DFT (PBE) gives the (001) facet of titanium oxide TiO2 (#62) (film 13.6 angstroms in thickness) a mean distance to the closest neighbouring atom of 1.855 Å, a slab thickness d between the centres of the outermost atoms of 12.29 Å and a shortest interatomic distance of 1.797 Å.
HSE06@PBE predicts that the (001) facet of rock-salt LiBr (#225) (film 8.1 angstroms in thickness) has a calculated electronic band gap of 6.01 eV. In experiments on bulk LiBr (NaCl structure, Fm-3m), the band gap is 7.6 eV.
DFT (r2SCAN) predicts that the (010) facet of ordered Sb2Se1.5Te1.5 (#12) (film 8.3 angstroms in thickness) has an E_vac − E_VBM of 5.05 eV.
DFT (r2SCAN) predicts that the (101) facet of intermetallic Na2Zn (#140) (film 11.2 angstroms in thickness) (remark: doubtful: it includes the strain energy of another functional's geometry) has a surface energy γ of 0.29 J/m².
MACE-MPA-0 (machine-learned potential) predicts that Va_Ba[0] (site 2 of 2) in barium hafnium niobium oxide Ba3HfNb2O9 (#123) (30-atom supercell, elemental reference states) has a formation energy E_f of 2.67 eV.
DFT (PBE) predicts that the (100) facet of YNi2B2C (#139) (film 7.1 angstroms in thickness) has a mean distance to the closest neighbouring atom of 1.835 Å, a slab thickness d between the centres of the outermost atoms of 5.511 Å and a shortest interatomic distance of 1.458 Å.
DFT (PBEsol) gives the rhenium molybdenum oxide Re3MoO12 (#123) an electronic density of states near the Fermi level (within about 0.4 eV) of 0.184 states/eV per atom.
PW91 gives the (11-20) facet of hcp Pt (film 6.9 angstroms in thickness) (remark: doubtful: it includes the strain energy of another functional's geometry) a surface energy γ of 1.84 J/m². Experimentally, Pt (Fm-3m) has a mean surface energy of 2.28 J/m² (polycrystal).
DFT (PBE) predicts that a neutral Al vacancy in ScGa2AlO6 (R3) (40-atom cell) has a calculated width of the largest electronic gap close to EF of 3.900 eV and a calculated energy separation between the highest filled and lowest empty states of 0.000 eV.
DFT-LDA predicts that A-type Y2O3 has a calculated electronic band gap of 4.12 eV. Experiment gives Y2O3 (Ia-3) a band gap of 5.6 eV (approximate).
DFT (PBEsol) gives Va_Al[0] in intermetallic ScAg2Al (#225) (supercell size: 32 atoms) an electronic density of states near the Fermi level (within about 0.4 eV) of 0.440 states/eV per atom.
DFT (PBEsol) gives Mo2GaC MAX phase (#194) an a-axis lattice constant of 3.036 Å and a unit-cell parameter c of 13.07 Å. In experiments on it, a = 3.01, c = 13.18 Å (MAX phase).
DFT-LDA gives a neutral Zn vacancy in MgZnO2 (Cm) (under +3% of biaxial strain in the (11-20) plane, 32-atom cell, from the pure elements) (remark: doubtful: it includes the strain energy of another functional's geometry) a formation energy E_f of 6.29 eV.
DFT (PBE) predicts that MoCoSi (Pnma) has a V/N of 12.6 A^3/atom.
r2SCAN+D3(BJ) predicts that Ga_Sn in zirconium tin sulfide ZrSnS4 (#156) (site fraction 1/4) (remark: doubtful: the moment doesn't fit the electron count, so bands are partly filled on this k-mesh) has a calculated width of the largest electronic gap close to EF of 0.989 eV and a calculated energy separation between the highest filled and lowest empty states of 0.000 eV.
PET-MAD-S 1.6+D3(BJ) (machine-learned potential) gives the (11-20) facet of Ga3AlPAs3 (#160) (film 9.9 angstroms in thickness) a surface energy γ of 0.91 J/m².
hybrid DFT (HSE06) gives Al substituting for B in BN (F-43m) (1 in 27) a calculated width of the largest electronic gap close to EF of 5.602 eV and a calculated energy separation between the highest filled and lowest empty states of 5.602 eV. As measured, undoped BN (cubic, F-43m) has a band gap of 6.1 eV (single crystal, indirect, absorption onset, reflectance and transmittance).
DFT (PBEsol) predicts that NbSiC2 (P63mc) has a V/N of 12.1 A^3/atom.
DFT (r2SCAN) gives the (11-20) facet of cobalt copper silicide CoCuSi4 (#166) (film 3.9 angstroms in thickness) a vacuum work function of 4.52 eV.
PBE+D3 predicts that the (001) facet of potassium sodium gold oxide KNa2AuO2 (#58) (film 7.9 angstroms in thickness) has an electron affinity χ of 1.81 eV.
PBE+D3 gives the (001) facet of sodium bismuth oxide NaBiO2 (#15) (film 9.6 angstroms in thickness) an electron affinity χ of 2.62 eV.
LAK gives Pb_Al (site 3 of 5) in ordered W0.5Mo0.5Al5 (#149) (site fraction 1/30) an electronic density of states near the Fermi level (within about 0.4 eV) of 0.194 states/eV per atom.
DFT (PBEsol) gives Hf4ZrN5 (C2/m) an electronic density of states near the Fermi level (within about 0.4 eV) of 0.306 states/eV per atom.
PBE+D3(BJ) predicts that Zn_Sn[0] in copper zinc tin sulfide Cu2ZnSnS4 (#121) (32-atom supercell, elemental reference states) (remark: doubtful: it includes the strain energy of another functional's geometry) has a formation energy E_f of -0.05 eV.
PET-OMAD-S (machine-learned potential) gives Sr2TeSe (P4/mmm) a ΘD (elastic) of 224.8 K.
DFT (PBE) predicts that tetragonal ZrO2 has a bulk modulus of 164 GPa. In the lab, ZrO2 (ZrO2 type, 7-coordinated, P21/c) shows a bulk modulus of 210 GPa.
DFT (PBEsol) gives the (110) facet of hafnium tantalum carbide HfTa2C3 (#139) (film 9.0 angstroms in thickness) a vacuum work function of 3.43 eV.
hybrid DFT (HSE06) predicts that the (11-20) facet of GaAlAsSb (#156) (film 8.4 angstroms in thickness) has a calculated electronic band gap of 1.79 eV.
DFT (r2SCAN) predicts that Ti3NiSi4 (Pm) has an electronic density of states near the Fermi level (within about 0.4 eV) of 0.520 states/eV per atom.
vdW-DF-C09 predicts that the (11-20) surface of WAlN2 (P3m1) (7.5 Å film) has an electronic density of states near the Fermi level (within about 0.2 eV) of 0.176 states/eV per atom.
DFT (r2SCAN) gives the (11-20) facet of cesium chromium sulfide CsCrS2 (#166) (film 3.7 angstroms in thickness) a magnetization M of 0.75 Bohr magnetons per atom.
DFT (PBEsol) predicts that intermetallic Ag2CuIn (#156) has an enthalpy of formation of 0.11 eV per atom.